Computed values

Q: What does r2SCAN + T-matrix and Boltzmann transport give for S on the C site in 4H-SiC (4H, hex. C lattice site, uncharged, 1E+20 defects/cc) (remark: this method missed its lab check)?
A: The mode-averaged phonon-defect scattering rate at ν = 2 THz is 0.15 ns⁻¹, the mode-averaged phonon-defect scattering rate at ν = 3 THz is 0.85 ns⁻¹, the mode-averaged phonon-defect scattering rate at ν = 4 THz is 3.2 ns⁻¹, the mode-averaged phonon-defect scattering rate at ν = 6 THz is 36 ns⁻¹, the mode-averaged phonon-defect scattering rate at ν = 8 THz is 170 ns⁻¹ and the mode-averaged phonon-defect scattering rate at ν = 12 THz is 95 ns⁻¹.

Task: estimate the optB88-vdW//rev-vdW-DF2 result for N2H4 on the (111) surface of iridium precovered with 13.6 fluorine atoms per nm² (surface cell area 1.03 nm²) (remark: the same calculation in rev-vdW-DF2 missed its lab check on clean surfaces).
Answer: adsorption energy (negative values indicate binding) -4.52 eV and change in adsorbate binding energy from the clean surface (positive = weakened, negative = strengthened) -2.88 eV

Q: What does LDA give for the noncentrosymmetric orthorhombic Pca2₁ polymorph of ZrO2 ((001) layer strained biaxially by +1%, no domain walls, long axis as 1 and polarization direction as 3, fluorite taken as the nonpolar reference) (remark: not checked against measurements)?
A: The elastic stiffness C44 is 85 GPa, the elastic stiffness C55 is 89 GPa and the elastic stiffness C66 is 122 GPa.

Task: estimate the HSE06-D3(BJ)//r2SCAN+rVV10 result for the reaction O-H* + Mo(NMe2)4 → O-Mo(NMe2)3* + HNMe2 (with further changes of bonds; Mo(NMe2)4 = tetrakis(dimethylamido)molybdenum) on non-crystalline Ta2O5 with 4.7 surface OH groups per square nanometer (1.27 nm² supercell) (remark: not checked against measurements; its electronic state is in doubt; one patch of a glass that a learned potential made; other bonds change too; the path was followed in a higher electronic state; the slab has a lower form).
Answer: reaction energy from the separated reactants to the adsorbed products -3.44 eV and ΔE_des (gaseous product) 0.72 eV

Task: estimate the r2SCAN ΔSCF on r2SCAN+rVV10 geometries result for an O atom (in C6H18N3O3Sn; bonded to 2 O) of the adsorbed product of the step O-Sn(NMe2)3* + O3 → O-Sn(NMe2)2(NMeCH2-OOOH)* (earlier: Sn(NMe2)4 binds at O-H and loses NMe2 as HNMe2) on silanol-terminated SiO2 (α-cristobalite, (101) face) with 4.9 single ≡Si–OH sites per nm² (adsorption density 0.61 nm⁻²) (remark: not checked against measurements; the product may have lower forms).
Answer: initial-state part of the O 1s shift (relative to O bonded to 2 O in gaseous O3) -4.18 eV

Task: estimate the r2SCAN on HSE06 geometries result for Ni on Hf's site in monoclinic HfO2 in P21/c (charge -1, spin 1/2, about C1 symmetry, nucleus: Hf with 7 O at 2.04 to 2.25 Å, 3.78 Å from the atom with the most spin) (remark: the ground state is unsure).
Answer: spin density integrated over the atom's Voronoi cell -0.001 electrons

Q: What does r2SCAN give for a three-coordinated Si dangling-bond site (all three neighbours O) near the interface of SiO2 on a Si(001) substrate, interface model 3 (3.6 Å into the amorphous SiO2 from interface 2, total charge 0, reaction: Si• + H2 → Si-H + H) (remark: one path at one site in one model; the same calculation in HSE06 missed its lab check)?
A: The ΔE_IS vs. DB⁰ + H2(g) is -0.02 eV, the apparent activation energy relative to the separated neutral dangling bond and gas-phase H2 is 0.44 eV, the relative energy of the final state (zero: separated neutral dangling bond and H2 gas molecule) is 0.37 eV and the reaction energy for infinitely separated reactants and products is 0.44 eV.

Q: What does B2GP-PLYP-D3(BJ)//ωB97X-D3(BJ) give for gaseous SnClI3 (name: chlorotriiodotin) (remark: not checked against measurements; probably a little low, as the bonds to iodine come out too short)?
A: The EA_v is 1.72 eV and the vertical detachment energy of the anion is 3.12 eV.